Computed values

CdMg3SeTe3 (P3m1) was studied in r²SCAN, where its hole mass (harmonic mean over directions) equals 0.407 m_e. ScFClI (R3m, no. 160) was studied in r2SCAN+D3(BJ) (remark: doubtful), where its hole mass (harmonic mean over directions) equals 0.577 m_e.